optB88-vdW on rev-vdW-DF2 geometries run on unmodified cobalt (0001), ordered monolayer of the phosphonic acid C6H7O3P (R-PO(OH)2 → RPO3* + H2, R = phenyl), surface density 3.17 molecules per nm², 1 in each cell (remark: not checked against measurements) finished: per-molecule reaction energy ΔEr (from the uncoated surface and gaseous reactant, ΔEr < 0 favorable) = -1.73 eV
r2SCAN+rVV10 on rev-vdW-DF2 geometries run on unmodified copper (111), ordered monolayer of the phosphonic acid C18H39O3P (R-PO(OH)2 → RPO3* + H2, R = octadecyl), surface density 4.55 molecules per nm², 1 in each cell (remark: not checked against measurements) finished: per-molecule reaction energy ΔEr (from the uncoated surface and gaseous reactant, ΔEr < 0 favorable) = -2.41 eV, bare-surface work function Φ0 = 4.96 eV
BEEF-vdW on rev-vdW-DF2 geometries run on hydroxylated α-Al2O3(0001), with 15.3 bridging OH per nm², ordered monolayer of the silanetriol C11H26O3Si (O-H* + R-Si(OH)3 → O-Si(OH)2R* + H2O, R = undecyl), 5.11 molecules per nm², 1 per cell (remark: not checked against measurements; the silanes aren't cross-linked) finished: per-molecule reaction energy ΔEr (from the uncoated surface and gaseous reactant, ΔEr < 0 favorable) = -0.19 eV
BEEF-vdW on rev-vdW-DF2 geometries run on clean Cu2O(111), ordered monolayer of the phosphonic acid C11H23O3P (R-PO(OH)2 → RPO3H* + H*, R = undec-10-enyl, H* on a surface anion), surface density 4.84 molecules per nm², 3 in each cell (remark: not checked against measurements; a non-stoichiometric surface may be more stable; not every molecule is bonded to the surface; protons moved, so the layer isn't quite the equation's product; includes a rearrangement of the surface) finished: per-molecule reaction energy ΔEr (from the uncoated surface and gaseous reactant, ΔEr < 0 favorable) = -2.08 eV
r2SCAN+rVV10 on rev-vdW-DF2 geometries run on unmodified tungsten (110), ordered monolayer of the carboxylic acid C13H26O2 (R-COOH → RCOO* + ½ H2, R = dodecyl), surface density 4.04 molecules per nm², 2 in each cell (remark: not checked against measurements) finished: per-molecule reaction energy ΔEr (from the uncoated surface and gaseous reactant, ΔEr < 0 favorable) = -3.18 eV, bare-surface work function Φ0 = 5.02 eV
r2SCAN+rVV10 on rev-vdW-DF2 geometries run on pristine (101) face of TiO2 in the anatase structure, ordered monolayer of the thiol C8H18S (R-SH → RS* + H*, R = octyl, H* on a surface anion), surface density 3.45 molecules per nm², 2 in each cell (remark: not checked against measurements; protons moved, so the layer isn't quite the equation's product) finished: per-molecule reaction energy ΔEr (from the uncoated surface and gaseous reactant, ΔEr < 0 favorable) = -1.41 eV
rev-vdW-DF2 run on bare monoclinic HfO2(-111), ordered monolayer of the carboxylic acid C3H6O2 (R-COOH → RCOO* + H*, R = ethyl, H* on a surface anion), 4.58 molecules per nm², 2 per cell (remark: not checked against measurements) finished: per-molecule reaction energy ΔEr (from the uncoated surface and gaseous reactant, ΔEr < 0 favorable) = -2.14 eV, SAM formation energy per area vs the unfunctionalized surface and gas-phase precursor (favorable when negative) = -9.8 eV/nm²
rev-vdW-DF2 run on bare Mo(110), ordered monolayer of the phosphonic acid C12H11O3P (R-PO(OH)2 → RPO3H* + ½ H2, R = biphenyl-4-yl), 4.77 molecules per nm², 2 per cell (remark: not checked against measurements) finished: per-molecule reaction energy ΔEr (from the uncoated surface and gaseous reactant, ΔEr < 0 favorable) = -3.61 eV, SAM formation energy per area vs the unfunctionalized surface and gas-phase precursor (favorable when negative) = -17.2 eV/nm², bare-surface work function Φ0 = 4.83 eV
rev-vdW-DF2 run on bare Ru(0001), ordered monolayer of the alkyne C6H10 (R-C≡CH → RCC* + ½ H2, R = butyl), 5.29 molecules per nm², 1 per cell (remark: not checked against measurements) finished: per-molecule reaction energy ΔEr (from the uncoated surface and gaseous reactant, ΔEr < 0 favorable) = -2.73 eV, SAM formation energy per area vs the unfunctionalized surface and gas-phase precursor (favorable when negative) = -14.4 eV/nm², bare-surface work function Φ0 = 5.33 eV
r2SCAN+rVV10 on rev-vdW-DF2 geometries run on unmodified gold (111), ordered monolayer of the alkyne C10H18 (R-C≡CH → RCC* + ½ H2, R = octyl), surface density 3.92 molecules per nm², 2 in each cell (remark: not checked against measurements; without the herringbone reconstruction) finished: per-molecule reaction energy ΔEr (from the uncoated surface and gaseous reactant, ΔEr < 0 favorable) = -0.52 eV, bare-surface work function Φ0 = 5.30 eV
BEEF-vdW on rev-vdW-DF2 geometries run on bare Ta(110), ordered monolayer of the thiol C6H6S (R-SH → RS* + ½ H2, R = phenyl), 5.21 molecules per nm², 2 per cell (remark: not checked against measurements) finished: per-molecule reaction energy ΔEr (from the uncoated surface and gaseous reactant, ΔEr < 0 favorable) = -2.38 eV, bare-surface work function Φ0 = 5.01 eV
BEEF-vdW on rev-vdW-DF2 geometries run on α-quartz SiO2(0001) with 9.7 geminal silanols per nm², ordered monolayer of the aminosilane C22H49NSi (O-H* + R-SiMe2(NMe2) → O-SiMe2R* + HNMe2, R = octadecyl), 2.44 molecules per nm², 2 per cell (remark: not checked against measurements) finished: per-molecule reaction energy ΔEr (from the uncoated surface and gaseous reactant, ΔEr < 0 favorable) = -1.52 eV
optB88-vdW on rev-vdW-DF2 geometries run on clean TiN(100), ordered monolayer of the phosphonic acid C4H11O3P (R-PO(OH)2 → RPO3* + H2, R = butyl), surface density 3.2 molecules per nm², 2 in each cell (remark: not checked against measurements) finished: per-molecule reaction energy ΔEr (from the uncoated surface and gaseous reactant, ΔEr < 0 favorable) = -3.72 eV
optB88-vdW on rev-vdW-DF2 geometries run on WO3(001) (monoclinic, clean surface), ordered monolayer of the phosphonic acid C4H11O3P (R-PO(OH)2 → RPO3H* + H*, R = butyl, H* on a surface anion), surface density 3.69 molecules per nm², 2 in each cell (remark: not checked against measurements; protons moved, so the layer isn't quite the equation's product) finished: per-molecule reaction energy ΔEr (from the uncoated surface and gaseous reactant, ΔEr < 0 favorable) = -2.46 eV